DFT-r2SCAN predicts that Ca1 Ni1 Sn2 (Cmcm, orthorhombic) has a cell volume per atom of 23 Å³ per atom. DFT-r2SCAN gives the (041) In4 Li1 Sr1 surface (Cmcm, orthorhombic) a surface formation energy of 0.6 J/m². r2SCAN+DMFT at 600 K, paramagnetic, with an assumed rate for phonons gives triple perovskite LiBa₃Os₂O₉ a ρ_DMFT(600 K) of 1270 micro-ohm cm. r2SCAN+rVV10 predicts that Ga1 Li1 S5 Zn3 (P1, triclinic) has a magnetization M of 0.0 μB/atom.